DFT results

According to transition-state theory on ωB97M-V//r2SCAN+rVV10, the reaction O-[C3H9Si]* + HfCp2Cl2 → O-Hf(C5H5)2Cl* + [C3H9Si]Cl (HfCp2Cl2 = dichlorobis(cyclopentadienyl)hafnium) at a full inhibitor layer of (dimethylamino)trimethylsilane (bound by SiMe3(NMe2) + H* → SiC3H9* + C2H7N; 2.8 per nm²) on a-SiO₂ with an OH site density of 4.1 sites/nm² (1.45 nm² cell, gas at 10 Pa) (remark: not checked against measurements; a higher saddle may lie on the way; one patch of a glass that a learned potential made; the slab has a lower form; with estimated vibrations) has a lg(r_net / s⁻¹) per site, competing pathways excluded, T = 150 °C of -24.5, a lg(r_net / s⁻¹) per site, competing pathways excluded, T = 250 °C of -20.4 and a lg(r_net / s⁻¹) per site, competing pathways excluded, T = 350 °C of -17.6.
At the transition-state theory on r2SCAN+rVV10 level, the reaction [C2H4S2]H* + MoO2Cl2 → [C2H4S2]MoO2Cl* + HCl at a full inhibitor layer of 1,2-ethanedithiol (bound by ethanedithiol + NH2* → C2H5S2* + NH3; 3.4 per nm²), less one molecule per cell, on a-Si₃N₄ with 4.3 NH₂/nm² and 4.3 NH/nm² (1.16 nm² cell, gas at 10 Pa) (remark: not checked against measurements; its edge-sharing tetrahedra may be unusually reactive; one patch of a glass that a learned potential made; the reference layer relaxed to a lower form; the slab has a lower form; with estimated vibrations) shows a lg(r_net / s⁻¹) per site, competing pathways excluded, T = 250 °C of -1.7, a lg(r_net / s⁻¹) per site, competing pathways excluded, T = 400 °C of -1.4 and a lg(r_net / s⁻¹) per site, competing pathways excluded, T = 550 °C of -1.2.
At the transition-state theory on r2SCAN+rVV10 level, the reaction Ru(PhEt)(Et-chd) → Ru(PhEt)* + Et-chd* (Ru(PhEt)(Et-chd) = (1-ethyl-1,4-cyclohexadiene)(ethylbenzene)ruthenium) at a full inhibitor layer of pyridine (bound by pyridine → pyridine*; 2.5 per nm²) on clean Ru(0001) (1.57 nm² cell, gas at 10 Pa) (remark: not checked against measurements; from a constrained structure, not a true saddle; the final products' energy is unknown; the inhibitors move aside, over an unknown barrier; with estimated vibrations) shows a lg(r_net / s⁻¹) per site, competing pathways excluded, T = 150 °C of -47.1, a lg(r_net / s⁻¹) per site, competing pathways excluded, T = 250 °C of -38.2 and a lg(r_net / s⁻¹) per site, competing pathways excluded, T = 350 °C of -32.1.
At the transition-state theory on r2SCAN+rVV10 level, the reaction Mo(cht)(CO)3 → Mo(cht)(CO)2* + CO (Mo(cht)(CO)3 = tricarbonyl(cycloheptatriene)molybdenum) at a full inhibitor layer of acetic acid (bound by AcOH + OH* → C2H3O2* + H2O; 5.4 per nm²) on amorphous Al2O3 with 7.2 OH per nm² (1.11 nm² cell, gas at 10 Pa) (remark: not checked against measurements; a surface atom is drawn up, over an unknown barrier; from a constrained structure, not a true saddle; one patch of a glass that a learned potential made; the final products' energy is unknown; the reference layer relaxed to a lower form; the slab has a lower form; with estimated vibrations) shows a lg(r_net / s⁻¹) per site, competing pathways excluded, T = 150 °C of -38.5, a lg(r_net / s⁻¹) per site, competing pathways excluded, T = 250 °C of -31.6 and a lg(r_net / s⁻¹) per site, competing pathways excluded, T = 350 °C of -26.8.